HSE run on Al₂Zn₂La (space group I4/mmm, tetragonal) finished: lowest optical phonon at the zone centre (negative if imaginary) = 82.80 cm⁻¹